First-principles data

## CsTa4Te8 in P-6m2
r2SCAN+rVV10 results
mass density: 6.67 g/cm3
energy above the convex hull of competing phases: 32 meV per atom
atomization energy per atom: 4.69 eV per atom
density of states at the Fermi level: 0.39 per eV per atom

## NaBa2La5Zn16Al8 in P4/mmm, No. 123
r2SCAN+rVV10 results
cell volume per atom: 21.7 A^3/atom

## SrLaPd2 in Pmmn, No. 59
r²SCAN results
surface energy weighted by Wulff facet area fractions: 0.62 J/m^2
Wulff area ratio A_{hkl}/A_total for the dominant form: 41 %
ECS flatness: 1.67
elongation ratio of the Wulff shape: 1.03
equilibrium morphology sphericity: 0.86
energy of formation of a 5 nm nanocrystal: -0.599 eV per atom

## ordered Cs5.5K0.5MgGe8 in P21, No. 4
r²SCAN results
formation enthalpy: -0.30 eV per atom